Calculated properties

According to GGA-PBEsol, TaCu5Al4 (P4/mmm) (on the lattice of TaRu5Al4) has an electronic DOS in a window of about ±0.2 eV centered on the Fermi energy of 0.274 states/eV per atom. At the GGA-PBEsol level, Sc4PSe3 (Pm-3m) (+2% biaxial strain in the (111) plane, other dimensions held) shows an electronic DOS in a window of about ±0.2 eV centered on the Fermi energy of 0.495 states/eV per atom, an E_strained − E_unstrained of 9.921 meV/atom and a mean in-plane stress (negative in compression) of 3.954 GPa. At the vdW-DF-cx level, VW2C2N (Amm2) shows an electronic DOS in a window of about ±0.2 eV centered on the Fermi energy of 0.146 states/eV per atom. According to GGA-PBEsol, Cr2InB2 (Cmmm) (+4.5% uniaxial strain along [010], other dimensions held) has an electronic DOS in a window of about ±0.2 eV centered on the Fermi energy of 0.732 states/eV per atom, an E_strained − E_unstrained of 14.76 meV/atom and a σ_uniaxial (tensile > 0) of 9.212 GPa.